First-principles data

1. AlCu₃Nb₂ (No. 194): GGA-PBEsol transverse speed of sound in a polycrystal 2.875 km/s, elastic Debye temperature 400.2 K
2. V2CoNiSi2 (R-3m): GGA-PBEsol transverse speed of sound in a polycrystal 3.237 km/s, elastic Debye temperature 456.6 K
3. Ga₂AlIr₂La₂ (No. 8): PET-OMAD-S (machine-learned potential) transverse speed of sound in a polycrystal 1.847 km/s, elastic Debye temperature 227.0 K
4. ordered In₀.₄Al₀.₆P₀.₈Sb₀.₂ (No. 8): GGA-PBEsol transverse speed of sound in a polycrystal 3.037 km/s, elastic Debye temperature 350.6 K
5. ordered Al₂Te₁.₅S₀.₅Se (No. 8): PET-MAD-S 1.6 (machine-learned potential) transverse speed of sound in a polycrystal 1.670 km/s, elastic Debye temperature 175.4 K
6. Al₄RhCoIr (No. 38): r²SCAN transverse speed of sound in a polycrystal 3.424 km/s, elastic Debye temperature 470.2 K
7. Cu₅Zn₇Ca₂Ge₄ (No. 42): PET-OMat-S (machine-learned potential) transverse speed of sound in a polycrystal 2.202 km/s, elastic Debye temperature 288.5 K
8. Ni₄MnSi₅Ge (No. 8): MACE-MPA-0 (machine-learned potential) transverse speed of sound in a polycrystal 3.040 km/s, elastic Debye temperature 422.9 K
9. HfZr3Fe4Cu2 (P1): PET-OMat-S (machine-learned potential) transverse speed of sound in a polycrystal 2.193 km/s, elastic Debye temperature 294.6 K
10. YScAl2 (P4/mmm): r²SCAN transverse speed of sound in a polycrystal 3.312 km/s, elastic Debye temperature 395.4 K
11. Au₈Cr (No. 139): GGA-PBEsol transverse speed of sound in a polycrystal 1.221 km/s, elastic Debye temperature 161.3 K
12. InY₄Se₂S (No. 139): HSE transverse speed of sound in a polycrystal 2.832 km/s, elastic Debye temperature 321.5 K
13. Co₂PdIrSi₂ (No. 99): r²SCAN transverse speed of sound in a polycrystal 2.576 km/s, elastic Debye temperature 372.5 K
14. Al3GaS4Se2 (Cm): GGA-PBEsol transverse speed of sound in a polycrystal 2.534 km/s, elastic Debye temperature 289.0 K
15. Cs2Ca2H2ClF3 (Fmmm): HISS transverse speed of sound in a polycrystal 2.585 km/s, elastic Debye temperature 308.4 K
16. ordered FrZn₀.₅Cd₀.₅Sb₀.₇₅As₀.₂₅ (No. 44): PET-MAD-S 1.6 (machine-learned potential) transverse speed of sound in a polycrystal 1.400 km/s, elastic Debye temperature 137.4 K